DFT results

Q: What does TPSS give for TiHfCN [Pm, monoclinic]?
A: The DOS within ~0.4 eV of EF is 0.299 states/eV per atom.

Task: estimate the PBEsol result for the point defect N_B (site 3 of 3) in Ta₅B₆ [Cmmm, orthorhombic] (x_N = 16.7%).
Answer: DOS within ~0.4 eV of EF 0.266 states/eV per atom

Task: estimate the vdW-DF-C09 result for PbGe [F4̄3m, cubic].
Answer: DOS within ~0.4 eV of EF 0.172 states/eV per atom

Task: estimate the PBEsol result for the point defect Hᵢ× in ZnSnN₂ [P6̄m2, hexagonal] (calculated in a cell of 32 atoms).
Answer: DOS within ~0.4 eV of EF 0.050 states/eV per atom

Task: estimate the LDA result for the point defect Mn_Li (site 1 of 2) in TiNb₃Li₄ [R3̄m, rhombohedral] (biaxial ε∥ = -1% on (111), doping level 1/16).
Answer: DOS within ~0.4 eV of EF 0.640 states/eV per atom

Q: What does LDA give for the (112̄0) facet of MnTe [P6₃/mmc, hexagonal] (film thickness 4.0 Å)?
A: The DOS within ~0.4 eV of EF is 1.377 states/eV per atom and the largest on-site spin moment is 2.303 μB.

Q: What does PBE give for the point defect Oᵢ× in hexagonal close-packed Ni (calculated in a cell of 36 atoms)?
A: The DOS within ~0.4 eV of EF is 1.605 states/eV per atom, the spin polarisation near the Fermi level is -71.56 % and the largest on-site spin moment is 0.725 μB.

Q: What does r2SCAN+rVV10 give for the point defect Hg_In (4-fold site) in Pt₃In₇ [Im3̄m, cubic] (x_Hg = 7.14%)?
A: The DOS within ~0.4 eV of EF is 0.288 states/eV per atom.

Q: What does PBE give for the point defect Vac_Re× in VReB₄ [P6̄m2, hexagonal] (calculated in a cell of 24 atoms)?
A: The DOS within ~0.4 eV of EF is 0.458 states/eV per atom.

Q: What does PBEsol give for the point defect As_Si (site 7 of 7) in Sn₃Si₇ [R3m, rhombohedral] (x_As = 4.76%)?
A: The DOS within ~0.4 eV of EF is 0.132 states/eV per atom.

Task: estimate the LDA result for the point defect Cu_Ni in LaNiBN [P4/nmm, tetragonal] (1 out of 8).
Answer: DOS within ~0.4 eV of EF 0.389 states/eV per atom

Task: estimate the r2SCAN result for the point defect Ti_Nb in Nb₂CN [R3̄m, rhombohedral] (x_Ti = 25%).
Answer: DOS within ~0.4 eV of EF 0.332 states/eV per atom